r2SCAN predicts that a B atom occupying a C lattice site (site 1 of 2) in Ti<sub>4</sub>AlC<sub>3</sub> in P6<sub>3</sub>/mmc (5.56% B substitution) has a density of states within about 0.4 eV of the Fermi energy of 0.275 states/eV per atom. LDA gives a Sc<sub>2</sub>Se(100) slab in Pnma (slab thickness = 3.6 Å) (remark: doubtful: it includes the strain energy of another functional's geometry) a surface energy per unit area of 1.23 J m⁻².